First-principles data

Compound; Symmetry; Functional; Result
C17H12F4O; P-1; DFT-HSE06; calculated band-gap energy 3.47 eV
CdS2O3·2H2O; P21/c; r²SCAN with spin–orbit coupling; "valence-band spin splitting Δv 0.00 meV; spin-splitting parameter α of the valence band 0.00 eV Å; spin splitting of the conduction band 0.00 meV; conduction-band spin-splitting coefficient α 0.00 eV Å"
ZrRhIrGa; I-4m2; DFT-r2SCAN; "Ga 4s electron count per atom (filled states) 1.2; centroid of the occupied Ga 4s PDOS (EF = 0) -7.42 eV; Ga 4p electron count per atom (filled states) 2.3; centroid of the occupied Ga 4p PDOS (EF = 0) -3.86 eV"
Pd2Ag6Au; P42/mnm; DFT-r2SCAN; formation enthalpy -0.08 eV per atom
BeThN2; Cmcm; DFT-HSE06; "calculated min. direct gap 1.05 eV; calculated band gap with SOC 0.54 eV; calculated spin-orbit-corrected direct band-gap energy 1.03 eV"
Sc2HfFe; Cmcm; DFT-r2SCAN; "Sc 3d partial density of states at the Fermi level per eV per Sc atom 0.59; Hf 5d partial density of states at the Fermi level per eV per Hf atom 1.06; Fe 3d partial density of states at the Fermi level per eV per Fe atom 0.41"
MnCu12Ga3; P4/mmm; DFT-r2SCAN; "mean Bader atomic volume of manganese 11.2 Å^3; mean Bader atomic volume of copper 12.1 Å^3; mean Bader atomic volume of gallium 12.8 Å^3"
LaAu10Zn2; Fmmm; DFT-r2SCAN; "plasma energy ħω_p 4.19 eV; Fermi velocity vF (rms) 6.48 ×10⁵ m/s; bulk resistivity × electron mean free path 19.4 ×10⁻¹⁶ Ω m²; minimum plasma energy ħω_p 3.85 eV; Drude plasma energy (maximum over directions) 4.47 eV; resistivity × MFP along the best axis 17.8 ×10⁻¹⁶ Ω m²"